First-principles data

CoPd2 (Immm)
functional: r²SCAN
electrons per atom (filled shells, Co 3d): 7.6
band centre from the Fermi level (filled shells, Co 3d): -2.77 eV
electrons per atom (filled shells, Pd 4d): 9.3
band centre from the Fermi level (filled shells, Pd 4d): -3.01 eV

Ca5Cu2Ag (I4/mcm)
functional: r²SCAN
mean Bader charge (Ca): 1.23 e
mean Bader charge (Cu): -1.76 e
mean Bader charge (Ag): -2.60 e

BaV(PO4)2 (P-1)
functional: r2SCAN+U
site moments (V): 0.81 μB

Ti2Sn (Cmcm)
functional: r²SCAN
bulk modulus: 104 GPa

C3H5CdCl3N2 (C2/c)
functional: r2SCAN+rVV10
mean Bader basin volume (Cd): 15.8 Å³
mean Bader basin volume (C): 11.2 Å³
mean Bader basin volume (N): 12.3 Å³
mean Bader basin volume (H): 4.7 Å³
mean Bader basin volume (Cl): 30.8 Å³

Sr4HgTl3 (I4/mmm)
functional: r²SCAN
volume: 33.1 Å³/atom

Mn4ZnSiC2 (P-6m2)
functional: r²SCAN
mean Bader charge (Mn): 0.82 e
mean Bader charge (Zn): -0.24 e
mean Bader charge (Si): -0.37 e
mean Bader charge (C): -1.34 e

Sr6Ca7 (R-3m)
functional: r²SCAN
volume: 50.6 Å³/atom

PbYAgS3 (C2/m)
functional: r²SCAN
electron density of states mass: 0.34 m_e
effective density of conduction states at 300 K: 4.9e+18 per cm³
distance to the next conduction band: 0.60 eV
hole mass: 0.78 m_e
hole density of states mass: 1.6 m_e
effective density of valence states at 300 K: 4.9e+19 per cm³

La2Mn2GeSi (P4mm)
functional: r2SCAN+SOC
magnetic anisotropy constant: 0.60 MJ/m³
magnetic anisotropy energy: 0.25 meV per magnetic atom

NaFe3(SO4)2(OH)6 (C2)
functional: r2SCAN+U
gap slope with pressure: -20.5 meV/GPa
calculated gap slope with log volume: 1.14 eV
calculated least direct gap slope with log volume: 1.15 eV
log moment slope with log volume: 0.03
hydrostatic bulk modulus: 55.6 GPa

YCu3S3 (P-31m)
functional: r2SCAN shifted to the HSE06 gap
refractive index at 589 nm (across c): 3.07
refractive index at 589 nm (along c): 3.29

Ba3AgAs4 (Immm)
functional: r2SCAN+rVV10
permittivity at 633 nm (ε1): 5.0
permittivity at 633 nm (ε2): 10

Y4Pd2Ga5 (P2/m)
functional: r²SCAN
electrons per atom (filled shells, Y 4d): 2.0
band centre from the Fermi level (filled shells, Y 4d): -2.37 eV
electrons per atom (filled shells, Pd 4d): 9.3
band centre from the Fermi level (filled shells, Pd 4d): -3.61 eV
electrons per atom (filled shells, Ga 4s): 1.2
band centre from the Fermi level (filled shells, Ga 4s): -6.23 eV

Ag5HgSbO6 (P-31c)
functional: r²SCAN
quadrupole coupling size (O): 4.30 MHz
highest NQR line (O): 1.28 MHz

Hf4SiC2 (Cmcm)
functional: r²SCAN
states at Fermi level with spin-orbit coupling: 0.33 per eV per atom
cohesive energy with spin-orbit coupling: 7.18 eV/atom